DFT results

At the RPBE on r2SCAN+rVV10 geometries level, a shorted capacitor of tetragonal (P4mm) PbTiO3 (001) between Pt(001) electrodes (17 cation planes thick, ending in PbO, fcc Pt strained to fit the film, abrupt single-domain model, with La in place of all the outermost cations at its top interface, at the top electrode) (remark: the same calculation in r2SCAN+rVV10 missed its lab check; carriers spilled into the film in r2SCAN+rVV10, so barriers and fields reflect a pinned band edge, not the interface; a band edge is near the Fermi level in r2SCAN+rVV10, so carriers may spill into the film; includes any change in the interface's bonding) shows a change in the electron barrier on polarization switching (pointing away from the electrode minus toward it) of 1.98 eV. At the r2SCAN+rVV10 level, charge-compensated Ca-doped tetragonal HfO2 (P42/nmc) with Ca on 9.38% of cation sites and vacancies on 4.69% of O sites (0 GPa, Hf29Ca3O61 quasirandom supercell, single configuration) (remark: not checked against measurements; the tetragonal cell is distorted, and is tetragonal only on average; nearer to cubic than to tetragonal) shows a shortest edge of the pseudocubic cell of 5.093 Å, a middle edge of the pseudocubic cell of 5.103 Å and a longest edge of the pseudocubic cell of 5.108 Å.